{"compound": "GaN (gallium nitride)", "system": "As–Fe defect pair (AsN–FeGa), charge 0, spin 5/2, about C3v symmetry, nucleus: Ga with 4 N at 1.94 to 1.97 Å, 4.71 Å from the atom with the most spin", "method": "DD-PBE0 on HSE06 geometries", "remark": "the isotropic part lacks core polarization", "Fermi contact term for ⁶⁹Ga [MHz]": 4.28, "b(⁶⁹Ga) (axial hf term, A∥ = a + 2b) [MHz]": 0.58}
{"compound": "beta-gallium oxide", "space_group": "#12", "system": "Ca–Cl defect pair (CaGa–ClO), charge +1, spin 1/2, on the O site with 3 Ga at a mean 1.91 Å and the Ga site with 6 O at a mean 2.00 Å, about C1 symmetry, nucleus: Ga with 4 O at 1.81 to 1.91 Å, 1.91 Å from the atom with the most spin", "method": "hybrid DFT (HSE06)", "remark": "the isotropic part lacks core polarization", "Fermi contact term for ⁶⁹Ga [MHz]": -80.4, "b(⁶⁹Ga) (axial hf term, A∥ = a + 2b) [MHz]": 2.18}